{"compound": "Co1 Fe1 Ge1 Ru1", "space_group": "R-3m, no. 166", "system": "superlattice, 2/2 stacking", "method": "r²SCAN", "incompressibility [GPa]": 224}
{"compound": "Co2 Cu1 Sn1", "space_group": "P4/mmm, no. 123", "method": "SevenNet-l3i5 (machine-learned potential)", "incompressibility [GPa]": 155}
{"compound": "Mo6 Nb1 Ta1", "space_group": "P4/mmm, no. 123", "system": "superlattice, 1/1 stacking", "method": "MACE-MPA-0 (machine-learned potential)", "incompressibility [GPa]": 291}
{"compound": "Cu3 Fe1 S2 Se2", "space_group": "Cmm2, no. 35", "system": "superlattice, 1/1 stacking", "method": "SevenNet-l3i5 (machine-learned potential)", "incompressibility [GPa]": 29}
{"compound": "Ir2 Li1 Si1", "space_group": "Fm-3m, no. 225", "method": "SevenNet-0 (machine-learned potential)", "incompressibility [GPa]": 227}
{"compound": "Hf1 Nb1 S1 Se1 Te2", "space_group": "P3m1, no. 156", "system": "superlattice, 1/1 stacking", "method": "rVV10", "incompressibility [GPa]": 34}
{"compound": "wurtzite ZnO", "space_group": "P63mc, no. 186", "method": "rigid-ion Morse (force field)", "incompressibility [GPa]": 151, "experiment": "bulk modulus 142.4 GPa (wurtzite)"}
{"compound": "C2 Fe3 Ni3", "space_group": "P312, no. 149", "system": "superlattice, 2/2 stacking", "method": "SevenNet-l3i5 (machine-learned potential)", "incompressibility [GPa]": 209}
{"compound": "Ir3 Ni3 Zr2", "space_group": "Pmmm, no. 47", "method": "MACE-MPA-0 (machine-learned potential)", "incompressibility [GPa]": 216}
{"compound": "Y2Si3Ge3", "space_group": "Amm2", "system": "1 + 1 superlattice", "method": "PET-OMAD-S (machine-learned potential)", "incompressibility [GPa]": 86}
{"compound": "rock-salt CaO", "space_group": "Fm-3m", "method": "PBEsol", "incompressibility [GPa]": 116, "experiment": "bulk modulus 114.7 GPa (lime, single crystal, 298 K, adiabatic)"}
{"compound": "KNaCu2TeSe", "space_group": "P3m1", "system": "1 + 1 superlattice", "method": "PBEsol", "incompressibility [GPa]": 38}